formula; symmetry; system; method; result
(010) NbTe3 surface; Cmcm, no. 63; -; the study of adsorption in HSE06+D4 (starting from r2SCAN's structures); energy of adsorption of hydrogen from D4-corrected HSE06 0.29 eV
CrTi15N16; Im-3m, no. 229; -; DFT (PBEsol); "modulus of rigidity (G) 199 GPa; elastic modulus (E) 488 GPa"
Al2SeO6; P42/mnm, no. 136; -; HSE06 hybrid DFT; ΔEf -1.95 eV atom⁻¹
Sc6Ga2O; P-3m1; (10-10) surface; r2SCAN+rVV10; vacuum work function 3.91 eV
Fe3Zn4; P63/m, no. 176; -; r2SCAN meta-GGA; "largest atomic magnetic moment 2.76 μB; net magnetization 1.02 T; abs((N_↑ − N_↓)/(N_↑ + N_↓)) at EF 19 %; min(E_non-FM) − EFM 58 meV per magnetic atom"
Ga8SbAs7; F-43m, no. 216; -; r2SCAN meta-GGA; mean atomic volume 23.5 A^3/atom
MnCoAl2; I4/mmm, no. 139; -; DFT (PBEsol); "modulus of rigidity (G) 86 GPa; elastic modulus (E) 217 GPa"
Ta5B6; Cmmm, no. 65; dilute In impurity; r2SCAN meta-GGA; "enthalpy of dissolution per In atom 3.27 eV; ΔH_sol(In) at saturation 3.27 eV; volume change per In solute atom 3.0 Å^3"
MnIn31O32; I4mm, no. 107; -; HSEsol; "mass density 6.09 g/cc; decomposition energy (negative if stable) 26 meV/atom"
Sc2PdCu; P4/mmm, no. 123; -; r2SCAN meta-GGA; "mass density 6.20 g/cc; decomposition energy (negative if stable) 2 meV/atom; E_coh 4.60 eV atom⁻¹; DOS(EF) 0.69 per eV per atom"
Ru2SeS3; P21, no. 4; Rh atom occupying a Ru lattice site; the study of a defect (r2SCAN, against HSE06's band edges); "ΔHf of the defect at EF = E_VBM + Eg/2 in its most favorable growth limit -0.65 eV; defect formation energy at mid-gap on the lowest-energy site under the most favorable growth conditions -0.65 eV"
Co6AlSi; P4/mmm, no. 123; dilute Cu impurity; r2SCAN meta-GGA; "enthalpy of dissolution per Cu atom 0.42 eV; ΔH_sol(Cu) at saturation 0.42 eV; volume change per Cu solute atom 1.1 Å^3; excess of the dissolution enthalpy at saturation over its element-referenced value 0.00 eV"